DFT results

PET-OMAD-S (machine-learned potential) gives Li2Sn2C3 (space group R3m) a volume of 13.9 Å³ per atom.

DFT (PBEsol) gives PtPdSi₂ (space group P2₁/m) (-3% biaxial strain in the (001) plane, other dimensions held) (remark: doubtful) an energy relative to the unstrained cell of 36.38 meV/atom.

HSE06@PBE predicts that SrPbF₄ (space group R-3m) (+2% biaxial strain in the (0001) plane) has a calculated band gap of 6.05 eV.

DFT (PBE) gives Ti₂VWSi₈ (space group C222) a volume of 13.7 Å³ per atom.